Computed values

Formula & Space group & Case & Theory & Remark & Result \\
\hline
Li2TaNbO6 & Amm2 & +1.5% biaxial strain in the (100) plane, other dimensions held & GGA-PBEsol & - & mean distance to the nearest neighbour 1.906 Å; shortest distance from Nb to its first shell of neighbours 1.781 Å; longest distance from Nb to its first shell of neighbours 1.980 Å \\
Si$_{5}$C$_{4}$Ge & I$\bar{4}$ & - & GGA-PBE & - & lowest optical phonon at the zone centre (negative if imaginary) 218.9 cm⁻¹ \\
CoFe & Pm-3m & at 6 GPa & EAM (force field) & without LO-TO splitting & highest zone-center phonon 306 cm⁻¹ \\
CdBeSeTe & P3m1 & - & GGA-PBE & - & density 5.222 g/cm³; mean distance to the nearest neighbour 2.468 Å; lattice constant a 4.147 Å; lattice constant c 14.01 Å; mean distance from the Be site to its 4 nearest neighbours 2.460 Å \\